Computed values

Task: estimate the r2SCAN meta-GGA result for tetragonal Co₂NiMgC (P4/mmm) (remark: doubtful: the cells may be in different spin or electronic states, so their differences needn't come from the stated change).
Answer: average volume per atom 10.5 Å^3/atom

Task: estimate the DFT (PBEsol) result for LaY2Fe3Si6 (C2/m).
Answer: formation energy per atom -0.72 eV atom⁻¹

Task: estimate the PET-OMAD-S (machine-learned potential) result for monoclinic NaLiSrBr₄ (Cm).
Answer: Voigt–Reuss–Hill shear modulus 4.82 GPa, VRH Young's modulus 12.66 GPa, highest Γ-point phonon frequency of the simulation cell 289.4 cm⁻¹, ν_VRH 0.314, polycrystalline longitudinal sound velocity 2.291 km s⁻¹ and transverse sound velocity v_t of the polycrystalline aggregate 1.192 km s⁻¹

Q: What does HSE06 hybrid DFT give for CaBi2O6 (P-31m)?
A: The theoretical direct gap E_g,dir is 3.020 eV.

Task: estimate the SevenNet-0 (machine-learned potential) result for trigonal B₃GaAs₄ (P3m1) (on the lattice of B3GaP4).
Answer: lowest ω_opt(Γ) (< 0 if imaginary) 32.60 cm⁻¹

Q: What does vdW-DF3-opt2 give for Ni2CuPb (I4/mmm)?
A: The lowest ω_opt(Γ) (< 0 if imaginary) is 113.4 cm⁻¹.

Task: estimate the r2SCAN meta-GGA result for cubic MgHfIrTl (F4̄3m) (on the lattice of MgHfIrAl).
Answer: average nearest-neighbor distance 2.766 Å and avg. NN distance at the Tl site (8 neighbors) 2.766 Å

Task: estimate the r2SCAN meta-GGA result for cubic PdSn₂ (Fm3̄m).
Answer: compression modulus 91 GPa

Q: What does DFT (PBEsol) give for monoclinic PtRhCu₁₀ (C2/m)?
A: The compression modulus is 187 GPa.

Q: What does MS2 give for Sc2SiSe (P4/mmm) (remark: doubtful: it includes the strain energy of another functional's geometry)?
A: The formation energy per atom is -1.20 eV atom⁻¹.

Task: estimate the PET-OMAD-S (machine-learned potential) result for cubic KBaHgAs (F4̄3m).
Answer: polycrystalline longitudinal sound velocity 2.879 km s⁻¹, transverse sound velocity v_t of the polycrystalline aggregate 1.654 km s⁻¹ and elastic-constant Debye temperature T_D 174.5 K

Q: What does HSE06 hybrid DFT give for rhombohedral ordered Sn₀.₃Si₀.₇ (R3m) (remark: doubtful)?
A: The theoretical direct gap E_g,dir is 0.402 eV.

Task: estimate the PET-MAD-S 1.6 (machine-learned potential) result for orthorhombic Cs₂CuCl (Cmcm) (on the lattice of Cs2AgCl) (remark: without LO-TO splitting).
Answer: ω_max(Γ) 144 cm⁻¹

Task: estimate the DFT-LDA result for half-Heusler HfIrSb.
Answer: lowest ω_opt(Γ) (< 0 if imaginary) 168.5 cm⁻¹

Q: What does PBEsol+D3(BJ) give for K2Ba2AsP (P-4m2) (remark: doubtful: it includes the strain energy of another functional's geometry)?
A: The energy relative to the composition-weighted average of KBaP and KBaAs in their F4̄3m forms is 1.413 meV/atom.

Task: estimate the r2SCAN meta-GGA result for trigonal LaRhBiO₆ (P312) (remark: without LO-TO splitting).
Answer: ω_max(Γ) 647 cm⁻¹

Q: What does r2SCAN meta-GGA give for rhombohedral ordered Sn₀.₁₂₅Si₀.₈₇₅ (R3) (+4.5% biaxial strain in the (0001) plane)?
A: The lattice strain perpendicular to the (0001) planes is -2.742 %.

Q: What does SOGGA give for tetragonal SrIrPdGa₂ (I4̄m2)?
A: The average volume per atom is 18.8 Å^3/atom.

Task: estimate the DFT (PBEsol) result for monoclinic TiNbMoSi₆ (P2).
Answer: elastic-constant Debye temperature T_D 718.4 K

Q: What does PET-OMat-S (machine-learned potential) give for monoclinic HfZr₂VN₄ (P2/m)?
A: The average volume per atom is 11.3 Å^3/atom.

Q: What does DFT (PBEsol) give for tetragonal CsKSe (P4₂/mmc)?
A: The lowest ω_opt(Γ) (< 0 if imaginary) is 48.23 cm⁻¹, the direction-averaged optical dielectric constant is 3.569 and the polarization-averaged long-wavelength refractive index is 1.889.

Task: estimate the r2SCAN+rVV10+SOC result for orthorhombic Ti₆HfNb₂In₃ (Cmmm) (+1.2% biaxial strain in the (001) plane).
Answer: average volume per atom 18.6 Å^3/atom

Task: estimate the DFT (PBEsol) result for orthorhombic LaSe₂ (Immm) (+2.25% biaxial strain in the (010) plane, other dimensions held) (remark: doubtful).
Answer: direction-averaged optical dielectric constant 7.490 and polarization-averaged long-wavelength refractive index 2.737

Q: What does PET-OMat-S (machine-learned potential) give for tetragonal Cr₂In (I4/mmm)?
A: The formation energy per atom is 0.29 eV atom⁻¹.

Q: What does DSH give for NaAlSe2 (P-3m1)?
A: The theoretical direct gap E_g,dir is 3.625 eV.

Task: estimate the HSE06+D3(BJ) result for In3GaTe2SeS (Cm).
Answer: m_e* 0.17 m_e

Task: estimate the DFT (PBEsol) result for In3Ga2P5 (Imm2).
Answer: harmonic average of the effective mass of holes over crystal directions 0.158 m_e, Voigt–Reuss–Hill shear modulus 38.79 GPa, VRH Young's modulus 98.85 GPa, ν_VRH 0.274 and empirically estimated Vickers hardness 5.857 GPa

Task: estimate the r2SCAN meta-GGA result for Rh2CoAl4 (R-3m).
Answer: density 6.277 g/cm³, average nearest-neighbor distance 2.499 Å, lattice constant a 4.139 Å, c 19.93 Å and avg. NN distance at the Rh site (11 neighbors) 2.617 Å

Task: estimate the HSE12s result for orthorhombic BAl₂InN₃P (Amm2).
Answer: theoretical energy gap 1.08 eV

Task: estimate the HSE06 hybrid DFT result for TaZrN2 (P-62m) (on the lattice of TaNbN2).
Answer: theoretical energy gap 0.00 eV

Q: What does r2SCAN+D3(BJ) give for monoclinic Hf₂SnSe₅Te (Cm)?
A: The lattice constant a is 14.50 Å, the b is 3.818 Å, the c is 9.155 Å, the density is 6.794 g/cm³, the average nearest-neighbor distance is 2.669 Å and the β (conventional cell) is 105.7 °.

Task: estimate the HSE06 hybrid DFT result for rhombohedral Au₂InSnSb₂ (R3m).
Answer: mean density of states in a window of roughly ±0.2 eV centred on E_F 0.358 states/eV per atom, Voigt–Reuss–Hill shear modulus 7.18 GPa, VRH Young's modulus 20.86 GPa, second-order elastic constant C11 84.20 GPa, second-order elastic constant C12 65.30 GPa and second-order elastic constant C13 72.25 GPa